## NiUGe (Pnma)
r²SCAN results
DOS at the Fermi level: 0.67 per eV per atom

## CaFe2Ti2P6O24 (R3)
r²SCAN+U results
dE_g/dP: 87.6 meV/GPa
calculated ∂Eg/∂(ln V): -4.90 eV
calculated aV (lowest direct gap): -4.98 eV
logarithmic derivative of the magnetic moment with respect to volume: 0.86
B: 55.9 GPa

## Ta3Nb3Ir2 (R32)
r²SCAN results
formation energy: -0.52 eV atom⁻¹

## BiZr2Te (P2_1/c)
r²SCAN+rVV10 results
mean Bader atomic volume of zirconium: 17.4 Å³
mean Bader atomic volume of bismuth: 34.1 Å³
mean Bader atomic volume of tellurium: 32.4 Å³

## Ni2MnSnO6 (R3)
r²SCAN+U results
electron effective mass m*: 2.10 mₑ

## TiCo6Ge6 (P6/mmm)
r²SCAN results
first-neighbor distance r(Co–Ge): 2.38 angstrom
distance between nearest germanium atoms: 2.52 angstrom
first-neighbor distance r(Ti–Ge): 2.56 angstrom

## PtRh2Mg3Y2La (Amm2)
r²SCAN results
La 5d partial density of states at the Fermi level per eV per La atom: 0.88
La 4f partial density of states at the Fermi level per eV per La atom: 0.11
Y 4d partial density of states at the Fermi level per eV per Y atom: 0.86
Rh 4d partial density of states at the Fermi level per eV per Rh atom: 0.30
Pt 5d partial density of states at the Fermi level per eV per Pt atom: 0.12

## KAlF4 (potassium tetrafluoroaluminate) (P4/mmm)
r²SCAN results
DOS effective mass md* of the conduction band: 0.55 mₑ
conduction-band effective DOS at 300 K: 1e+19 per cm³
splitting between the lowest and second-lowest conduction bands: 2.28 eV
hole effective mass: 6.0 mₑ
density of states effective mass of holes: 12 mₑ
hole effective density of states (Nv) at 300 K: 1e+21 per cm³

## Pb2InTaO6 (lead indium tantalate) (C2/m)
r²SCAN results
Ta-site Vzz: -8.55 ×10²¹ V/m²
tantalum electric field gradient (EFG) asymmetry parameter: 0.40
magnitude of the Ta quadrupole coupling constant: 656 MHz
highest Ta NQR frequency: 138 MHz

## SrLaVO4 (I4mm)
r²SCAN+U results
in-plane electron effective mass m*ab: 0.56 mₑ

## Mn4SiO7 (P6_3)
r²SCAN+U results
E_above_hull: 44 meV per atom
mass per unit volume: 4.39 g/cm^3
measured: Mn4SiO7 (welinite): density = 4.47 g/cm³

## thiospinel copper cobalt sulfide
r²SCAN results
bulk modulus B0: 124 GPa